DFT results

CaSnF6 in Fm-3m, (110) surface, ending in 2 F over CaSnF2; r2SCAN; vertical relaxation of surface fluorine (negative towards the centre of the slab): -0.05 angstrom
Cu3NbSe2S2 in Cmm2, S monovacancy (VS), at the chemical potential limit most favorable to the defect; r2SCAN with HSE06 band edges; E_form (EF at midgap): 3.26 eV
(1 1 1) C15 yttrium dialuminide surface, terminated by a half layer of Y, with Al beneath and, on the other side, terminated by a half layer of Y, with 3 Al beneath; r2SCAN; mean surface energy γ: 1.46 J m-2; mean tensile surface stress τ (in-plane average): 1.7 N/m
bixbyite indium oxide in Ia-3, migration of the Cu interstitial, 1+ charge state; HSE06; Em (3D): 0.30 eV
(0 0 1) Ti2MoSn surface in P4/mmm, Ti-terminated, with Mo beneath; r2SCAN; work function Φ: 3.52 eV
(1 0 0) B19 VPt surface, VPt-terminated, with VPt beneath; r2SCAN; magnetic moment within the atomic spheres of the uppermost V atoms: 1.91 μ_B
(1 0 0) inverse perovskite Dy3InN surface, DyIn-terminated, with Dy2N beneath and, on the other side, Dy2N-terminated, with DyIn beneath; r2SCAN; mean surface energy γ: 1.22 J m-2; mean tensile surface stress τ (in-plane average): 1.7 N/m
Be2GeSiP4 in I-4, self-trapped electron; r2SCAN (remark: no self-trapped carrier was found); polaron stabilization energy: 0.00 eV